First-principles data

Compound, Theory, Remark, Result
YPt2 on SiGe(001), r2SCAN with HSE06 band edges, this method failed its lab check, n-type barrier height 0.64 eV; p-type barrier height 0.39 eV
CuAu (101)/CaZrO₃ (001) (orthorhombic perovskite type), r2SCAN+rVV10, this method failed a lab check: a work of adhesion's change between two substrates, work of separation (WoS) 1.04 J/m2; work of adhesion W_ad (at most 2γ_metal) 1.04 J/m2; wetting angle θ 105 deg
"PbZrO₃–PbZrₓTi₁₋ₓO₃ (x = 0.5) heterointerface, (001) orientation, at the in-plane lattice constant of PbZr₀.₅Ti₀.₅O₃", a dielectric-dependent hybrid + SOC, -, valence-band offset (first layer minus the second layer) -0.015 eV; computed band gap of the first layer 3.359 eV; computed band gap of the second layer 3.160 eV
4H-SiC with an amorphous In₀.₇Ti₀.₃O₁.₆₅ overlayer, r2SCAN with hybrid band edges, a learned potential made the glass, valence-band offset ΔE_v (hole barrier) 2.272 eV